Formula & System & Functional & Normal component of the AlBr kinetic energy after 23.44 fs [eV] & Normal component of the AlBr kinetic energy after 50.71 fs [eV] & Normal component of the AlBr kinetic energy after 81.88 fs [eV] & Normal component of the AlBr kinetic energy after 120.84 fs [eV] & Normal component of the AlBr kinetic energy after 171.48 fs [eV] \\
\hline
aluminum (110) (clean starting surface, added bromine coverage 1.1 nm⁻²) & recoil ejection of AlBr from the surface, T = 0 K, supercell area 0.90 nm², one trajectory following a 2.765 eV outward normal recoil of the whole AlBr species, with its Al atom 2.32 Å deeper than the topmost atom and 7 Al–Al bonds to the surface & r2SCAN molecular dynamics & 2.41 & 1.73 & 1.11 & 0.67 & 0.38 \\